Calculated properties

MnPo7O16 (C2) | HSE06 | calculated E_gap 2.4 eV
ZnBe4Te5 (R3m), pair: Be Zn | a learned potential | minimum ΔE_swap for one atom pair (MLIP energies and geometries, no DFT relaxation) -0.21 eV | MLIP energy of the most stable alternative ordering relative to the crystal (smallest cells, or any cell if clearly below the crystal, relaxed with the MLIP but not DFT) -13 meV per atom
MnNb3Se6 (P6_322) | phonons alone in PBEsol, with the spins held in order, at 300 K | resistivity due to electron-phonon scattering at 300 K 100.02 μΩ-cm
Cu3SeS2 (Imm2) | r2SCAN, from the Fermi surface | mean plasma frequency 5.17 eV
Al2Si (P6_3/mmc), start: PBEsol | G0W0@PBEsol | PBEsol+G0W0 quasiparticle lifetime of electrons 2 eV above the Fermi level 11.5 fs | electron IMFP at 2 eV from PBEsol-based G0W0 14.7 nm | PBEsol+G0W0 quasiparticle lifetime of holes 2 eV below the Fermi level 9.0 fs | hole inelastic mean free path at 2 eV (G0W0 on top of PBEsol) 11.0 nm | electron IMFP at 5 eV from PBEsol-based G0W0 3.0 nm
GaSiCN(11-20) surface (P3m1) | r2SCAN | valence band maximum below the vacuum level 5.5 eV
Ta16B15 (C2) | r2SCAN, intrinsic part, bands filled at 300 K | spin Hall conductivity (r2SCAN) -1584 ħ/e S/cm | r2SCAN spin Hall conductivity with spin polarization parallel to the spin current 258 ħ/e S/cm
indium(I) oxide (P-3m1) | r2SCAN+rVV10 | net magnetization 0.0 μ_B/atom
stannite Ag2ZnGeS4, temperature: 900, bands: hse06, carriers: holes, doping: 19 | strained cells' stresses (r2SCAN) | longitudinal elastic constant c_l (input to AMSET) 94 GPa
CaSb2S4 (Pnma) | r2SCAN+rVV10 | calculated smallest direct band-gap energy E_g,dir 1.32 eV
GeSi2 (I-4m2) | r2SCAN+rVV10 | shear modulus μ 65 GPa | elastic modulus 158 GPa
TiMoRe2 (I4/mmm) | r2SCAN, from the optical spectrum | ω_p,intra 4.63 eV
Pt2TiO6 (Pnnm) | r2SCAN+U | formation energy from the elements -1.6 eV atom⁻¹
Rb3Ag2GaS4 (Pna2_1) | r2SCAN+rVV10 | bulk modulus K 23 GPa
TaVO5 (P4/n) | r2SCAN | ε_elec from r2SCAN 5.05
TiC8 (P6/mmm) | r2SCAN | maximum local moment m_max 1.11 Bohr magnetons | saturation magnetic polarisation J_s 0.00 T | magnitude of the spin polarization at the Fermi level 0.00 % | FM stabilisation energy against the most favourable competing order -26 meV per magnetic atom
ScMnPd2Sb2 (P-4m2), u: 9.0, double counting: fixed, bands: r2scan, kelvin: 600 | r2SCAN+DMFT at 600 K with U = 9 eV and a fixed double counting | change in resistivity ρ on lowering the assumed scattering rate from Γ to Γ/10 20 % | paramagnetic-state power factor at 600 K from dynamical mean-field theory 1.8 μW/(cm K²) | electronic thermal conductivity κ_e in the paramagnetic state at 600 K from DMFT 8.5 W/(m K)
CuBS2 (Pna2_1), wavelength: 355, thickness: 2000, diameter: 80, bias: 5, gap: HSE06, bands: semilocal | a photodiode's simulation (drift-diffusion, with HSE06's gap and AMSET on r2SCAN's bands) (remark: for evenly absorbed light, since the calculation absorbs none) | photodiode f_3dB 9.16 GHz | saturation photocurrent density 1020.0 A/cm²
Ba6SrCa2Al6O18 (R-3m), temperature: 600, mass of: Ca, mass: 173.0 | Boltzmann equation in r2SCAN, with Ca's mass set to 173 | r2SCAN Boltzmann-transport lattice thermal conductivity κ_lat at 600 K, averaged over x, y and z, with the mass of one element artificially changed 1.08 W/(m K) | lattice thermal conductivity along the most conductive direction at 600 K (BTE, r2SCAN, atomic mass of one element changed) 1.14 W/(m K) | κ_lat along the lowest-conductivity axis (T = 600 K, BTE, r²SCAN, mass of one atomic species changed) 0.95 W/(m K) | ratio of κ_ph along the most conductive direction to that along the least conductive at 600 K with one element assigned a different mass (Boltzmann transport, r²SCAN meta-GGA) 1.20 | isotopically pure average lattice thermal conductivity at 600 K (r2SCAN, BTE, one element's mass changed) 1.08 W/(m K) | mean fractional linewidth ⟨Γ/ω⟩ at T = 600 K from the phonon BTE (r2SCAN, one element assigned a different mass) 7.60 %
FeCrF6 (P312) | r2SCAN+U | formation energy from the elements -2.8 eV atom⁻¹
CuAlSi2As4 (I-4) | r2SCAN | calculated smallest direct band-gap energy E_g,dir 1.04 eV
Ba2BiAlO6 (Fm-3m) | r2SCAN | ρ_calc 7.50 g/cm^3 | energy relative to competing phases 27 meV per atom | cohesive energy 5.15 eV atom⁻¹
TbOCl (P4/nmm) | r2SCAN | shear modulus μ 41 GPa | elastic modulus 105 GPa
In2WN4 (Fd-3m) | r2SCAN+rVV10 | ρ_calc 8.74 g/cm^3 | energy relative to competing phases 86 meV per atom | cohesive energy 4.92 eV atom⁻¹